{"compound": "transition state of fluorine in-diffusion at the aluminum-terminated Al3Ti(110) surface", "system": "1.4 F/nm², most stable subsurface site at depth ≤ 2.15 Å ↔ most stable site at depth 2.15–5 Å", "method": "rev-vdW-DF2", "F vibrational frequency (lower of two transverse modes, frozen lattice) [cm-1]": 217, "vibrational wavenumber of F in the frozen host (upper of two modes normal to the path) [cm-1]": 355}